[r2SCAN+rVV10] orthorhombic CaBr₂: G-modulus = 12 GPa, modulus of elasticity = 31 GPa
[r2SCAN+U] MgO(100) surface (Fm-3m): adsorption energy of atomic hydrogen on a surface anion = 2.12 eV